| crystal | space group | system | observed | functional | remark | result |
|---|---|---|---|---|---|---|
| NpAsS | P4/nmm | neutral As interstitial, 24-atom cell | - | r2SCAN | - | density of states within about 0.4 eV of the Fermi energy 0.657 states/eV per atom; spin polarization near the Fermi level 69.77 %; total spin moment per cell 28.08 μ_B; highest spin moment of any atom 3.704 μ_B |
| Mo3 Nb1 W2 | Cmmm, orthorhombic | - | - | r2SCAN | - | density of states within about 0.4 eV of the Fermi energy 0.446 states/eV per atom |
| Al4 V2 Y1 | I4/mmm, tetragonal | neutral vanadium vacancy (Vac_V), relative to the pure elements, supercell of 28 atoms | - | SevenNet-0 (machine-learned potential) | - | defect formation energy 1.28 eV |
| Ba1 Bi1 H1 Mg1(11-20) surface | P3m1, trigonal | t_film = 4.8 Å | - | PBEsol | - | calculated energy band gap 0.79 eV |
| trimanganese silicide | P4/mmm, tetragonal | - | Mn3Si (D0_3, Fm-3m): ordered moment = 0.19 μB (for Mn, 4.2 K, B/D sites) | r2SCAN | - | density of states within about 0.4 eV of the Fermi energy 0.750 states/eV per atom; spin polarization near the Fermi level 2.55 %; highest spin moment of any atom 2.427 μ_B |
| Al3 Ba1 Pd2 | P6/mmm, hexagonal | Ni-on-Pd substitution (Ni_Pd), 1/12 substitution | - | PET-OMat-S (machine-learned potential) | - | ΔE_sub 0.92 eV |
| Fe1 Rb1 S2 | C2/c, monoclinic | - | - | PBEsol | - | shortest nearest-neighbor distance 2.130 Å |
| Ta6GeSe11 | P-62m | close pair | - | HSE06+D3(BJ) | - | density of states within about 0.4 eV of the Fermi energy 0.494 states/eV per atom |
| La1 P1 Pt2 Sn1 | P4/nmm, tetragonal | - | - | r2SCAN | - | density of states within about 0.2 eV of the Fermi energy 0.510 states/eV per atom |
| Au1 La1 O3 | P2_1/m, monoclinic | - | - | HSE06 | - | shortest nearest-neighbor distance 1.988 Å |
| Ag1 In4 | I4/m, tetragonal | - | - | N12 | - | volume 23.5 Å3/atom |
| N5 Ta1 Y4 | I4, tetragonal | - | - | r2SCAN+D3(BJ) | - | density of states within about 0.2 eV of the Fermi energy 0.234 states/eV per atom |
| Hf4 N2 Zn1 | P2_1/m, monoclinic | - | - | r2SCAN | - | lattice parameter a 3.303 Å; length of lattice vector b 11.42 Å; unit-cell parameter c 5.763 Å |
| Sn2Ge3SeTe4 | R3m | - | - | PBEsol | - | formation energy -0.20 eV per atom |
| TiPt2Al | P4/mmm | - | - | r2SCAN | - | density of states within about 0.4 eV of the Fermi energy 0.683 states/eV per atom |
| Co1 Fe1 Ta1 Ti1 | F-43m, cubic | - | - | vdW-DF2 | - | density of states within about 0.2 eV of the Fermi energy 0.802 states/eV per atom; mean Fermi speed 3.359 10⁵ m/s; spin polarization near the Fermi level 55.46 %; highest spin moment of any atom 1.037 μ_B |
| Mg1 Pb4 Se2 Te3 | I4mm, tetragonal | - | - | HSE06 | - | lattice parameter a 4.502 Å; unit-cell parameter c 31.02 Å; ρ 7.361 g/cm³; average distance from each atom to its closest neighbor 2.925 Å; average nearest-neighbor distance for tellurium atoms 3.062 Å |
| Hf1 S4 Se4 Sn3 | P3m1, trigonal | - | - | HSE06+D3(BJ) | - | calculated largest eigenvalue gap in the neighborhood of the Fermi level 1.370 eV; calculated energy separation between the highest filled and lowest empty states 1.370 eV |
| Al1 Cu2 Pt1 | F-43m, cubic | - | - | MACE-MPA-0 (machine-learned potential) | - | volume 13.4 Å3/atom |
| In2Al2PSb3 | Pm | neutral In vacancy (next to 1 P and 3 Sb), 32-atom cell | - | HSE06 | - | calculated energy separation between the highest filled and lowest empty states 0.000 eV |
| Ni1 Pt1 Si1(100) surface | P4/nmm, tetragonal | t_film = 12.4 Å | - | r2SCAN | - | average distance from each atom to its closest neighbor 2.315 Å; slab thickness between the outermost nuclei 10.63 Å; shortest nearest-neighbor distance 2.268 Å |
| ZrNbMn2 | P4/mmm | (110) surface, 4.3 Å film | - | PBEsol+SOC | - | work function Φ 4.09 eV |
| P1 Pt3 Sr4 | Pmm2, orthorhombic | La-on-Sr substitution (La_Sr) (next to 4 P and 3 Pt), 1/16 substitution | - | PBEsol | - | density of states within about 0.4 eV of the Fermi energy 0.380 states/eV per atom |
| As1 In3 N1 P1 | Cm, monoclinic | S-on-P substitution (S_P) (site 1 of 2), 1/6 substitution | - | GAM | - | calculated energy separation between the highest filled and lowest empty states 0.000 eV |
| Hf3Pd2NiGaAl2 | Amm2 | (010) surface, 6.1 Å film | - | mBEEF | - | work function Φ 4.03 eV |
| Ag2 Cu4 Pt1(11-20) surface | R3m, rhombohedral | t_film = 5.4 Å | - | r2SCAN | - | surface energy 1.49 J/m^2 |
| TiMo3S5Se3 | Cm | neutral Se-on-S antisite (site 2 of 5), 24-atom cell, from the pure elements | - | r2SCAN+D3(BJ)-ATM | - | defect formation energy 0.41 eV |
| Nb2 Ti1 V1(110) surface | F-43m, cubic | t_film = 9.0 Å | - | BEEF-vdW | - | density of states within about 0.2 eV of the Fermi energy 1.657 states/eV per atom; spin polarization near the Fermi level -5.51 %; highest spin moment of any atom 1.670 μ_B |
| pentaniobium trisilicide | P6_3/mcm, hexagonal | W-on-Si substitution (W_Si), 1/12 substitution | - | r2SCAN | - | density of states within about 0.4 eV of the Fermi energy 0.616 states/eV per atom |
| As1 Pt1 | P6_3/mmc, hexagonal | - | - | r2SCAN+D3(BJ) | doubtful: it includes the strain energy of another functional's geometry | formation energy -0.26 eV per atom |
| MgZnO2 | Pmc21 | P substituting for O (next to 3 Mg and 1 Zn), 1 in 16 | - | HSE06 | doubtful: it includes the strain energy of another functional's geometry | ΔE_sub 7.01 eV |
| PbSiGe16C2 | Pm | - | - | GFN1-xTB (tight binding) | - | volume 22.7 Å3/atom |